Crystal & Case & Functional & Remark & Result \\
\hline
atomic H adsorbed on Ru(0001), with a quarter layer of O in hcp hollows (2×2) & coverage 0.99 per nm² & r²SCAN+rVV10 & not checked against measurements & electronic adsorption energy ΔE_ads, exothermic negative -2.76 eV; adsorption energy relative to ½ H2 -0.43 eV \\
GaMe3 adsorbed on β-Si3N4(0001) with 6.0 OH and 6.0 NH per nm² & coverage 0.67 per nm², intact & HSE06-D3//r²SCAN+rVV10 & not checked against measurements; the surface is metastable, as it has a lower form & electronic adsorption energy ΔE_ads, exothermic negative -0.81 eV \\
Al(NMe2)3 adsorbed on hydroxylated α-Al2O3(0001), with 15.3 bridging OH per nm² & coverage 0.73 per nm², intact & HSE06-D3//r²SCAN+rVV10 & not checked against measurements; counts from the monomer, though the vapour can be largely dimers & electronic adsorption energy ΔE_ads, exothermic negative -2.01 eV \\
NO adsorbate on a clean InP(110) substrate & coverage 0.68 per nm², intact & RPBE-D3//r²SCAN+rVV10 & the same calculation in r2SCAN+rVV10 missed its lab check; a bond of the surface opens & electronic adsorption energy ΔE_ads, exothermic negative -0.05 eV \\
ZrCp(NMe2)3 adsorbed on dried amorphous SiO2, with strained, exposed Si and 1.4 free OH per nm² & coverage 0.69 per nm², intact & ωB97M-V//r²SCAN+rVV10 & the same calculation in r2SCAN+rVV10 missed its lab check; partly dissociated, with a bond stretched by over 18%; one small patch, and a learned potential made the glass; the surface is metastable, as it has a lower form; at best metastable, as a reacted form is lower in r2SCAN+rVV10 & electronic adsorption energy ΔE_ads, exothermic negative -3.65 eV \\
atomic Cl adsorbed on Si-terminated tetragonal MoSi2(112) precovered with 3.2 Cl per nm² & 1.24 nm² cell & optB88-vdW//rev-vdW-DF2 & the same calculation in rev-vdW-DF2 missed its lab check on clean surfaces & adsorbate binding energy (negative = attractive) -3.52 eV; ΔΔE_ads vs. clean surface (positive = weaker binding) 0.25 eV \\
atomic O adsorbed on hydroxylated bixbyite Y2O3(111), with 3.1 bridging OH per nm² & coverage 0.52 per nm² & RPBE-D3//r²SCAN+rVV10 & not checked against measurements; a bond of the surface opens & electronic adsorption energy ΔE_ads, exothermic negative -2.81 eV; adsorption energy relative to ½ O2 0.09 eV \\
CO adsorbed on Rh(111) already carrying 9.9 O adatoms per square nanometre & 1.01 nm² cell & RPBE//rev-vdW-DF2 & the same calculation in rev-vdW-DF2 missed its lab check on clean surfaces; the layer rearranges into a higher form than its reference, and a lower one may exist; the search may have missed a lower arrangement of the layer & adsorbate binding energy (negative = attractive) -0.72 eV; ΔΔE_ads vs. clean surface (positive = weaker binding) 0.86 eV \\
W(NtBu)2(NMe2)2 adsorbed on bare Co(0001) & coverage 0.68 per nm², intact & r²SCAN+rVV10 & this method missed its lab check; the program warned about an electronic state & electronic adsorption energy ΔE_ads, exothermic negative -2.61 eV \\
CH3CH(CH3)NCH2 on Al/Co-terminated CoAl(110) & - & rev-vdW-DF2 & this method missed its lab check & adsorbate binding energy (negative = attractive) -2.11 eV; formation energy referenced to gas-phase CH4, NH3 and H2 2.06 eV \\
(benzene)(1,3-cyclohexadiene)ruthenium adsorbed on bare RuAl(110) & coverage 1.00 per nm², intact & rev-vdW-DF2 & the same calculation in r2SCAN+rVV10 missed its lab check; partly dissociated, with a bond stretched by over 18%; at best metastable, as a reacted form is lower in r2SCAN+rVV10 & electronic adsorption energy ΔE_ads, exothermic negative -2.41 eV \\
acetylacetone (enol) adsorbed on fluorinated monoclinic HfO2(001), with 7.6 bridging F per nm² & coverage 0.95 per nm², intact & ωB97M-V//r²SCAN+rVV10 & not checked against measurements; one of several forms of this termination; the surface is metastable, as it has a lower form & electronic adsorption energy ΔE_ads, exothermic negative -1.64 eV \\